Formula; System; Functional; Remark; std. dev. over atoms of the initial-state Ti 2p BE shift [eV]
TiN(001)/m-ZrO2(010)/TiN(001) (+5.5 O/nm²); mean line of the regular Ti atoms inside the electrode in a stack; PBEsol on r2SCAN geometries; one small model of the interface; 0.02
amorphous HfO2 film with TiN(111) top and bottom electrodes and 5.2 × 10¹⁴ cm⁻² of extra oxygen; mean line of the regular Ti atoms inside the electrode in a stack; PBEsol on r2SCAN geometries; "one small model of the interface; the stack has a lower, rebuilt form"; 0.04